Within BEEF-vdW, B20 OsSi is found to have a calculated smallest direct band-gap energy E_g,dir of 0.57 eV. Experiment gives OsSi (P213) a band gap of 0.34 eV (cubic).